Computed values

When Pt4WMo [C2/m, #12] is calculated with EAM (force field), the bulk modulus is 202 GPa. We ran r2SCAN meta-GGA on ZnCd3SeTe3 [P3m1, #156] and found that its bulk modulus is 45 GPa. When BiAgSrBa [F-43m, #216] is calculated with AM05, the bulk modulus is 33 GPa. We ran PET-OMat-S (machine-learned potential) on SnHgAg2S2Se2 [Amm2, #38] and found that its bulk modulus is 45 GPa. We ran MACE-MPA-0 (machine-learned potential) on GaCrF6 [P3, #143] and found that its bulk modulus is 37 GPa. When Ga2Ti3 [P4/mbm, #127] is calculated with PET-OMAD-S (machine-learned potential), the bulk modulus is 119 GPa. We ran r2SCAN meta-GGA on Y2AuPd3 [P4mm] and found that its bulk modulus is 108 GPa. We ran r2SCAN meta-GGA on AlInY2N4 [C2/m, #12] and found that its bulk modulus is 184 GPa. We ran r2SCAN meta-GGA on InAg2Rh3 [P4/mmm, #123] and found that its bulk modulus is 160 GPa. We ran MACE-MPA-0 (machine-learned potential) on MoNi2 [P6/mmm] and found that its bulk modulus is 260 GPa. We ran r2SCAN meta-GGA on Ru5MoSi4 [P4/mmm, #123] and found that its bulk modulus is 285 GPa. When PbMgPF [P4/nmm] is calculated with rev-vdW-DF2, the bulk modulus is 55 GPa. We ran HSE06 hybrid DFT on Au4HfMg3 [P4/mmm, #123] and found that its bulk modulus is 91 GPa. We ran SevenNet-l3i5+D3(BJ) (machine-learned potential) on SrCd2Cl6 [C2/m] and found that its bulk modulus is 23 GPa. We ran rigid-ion Morse (force field) on SrCaSn2O6 [Pmn21] and found that its bulk modulus is 156 GPa. We ran HSE06 hybrid DFT on Al3RhZn2 [R-3m, #166] (pressurized to 10 GPa) and found that its bulk modulus is 147 GPa.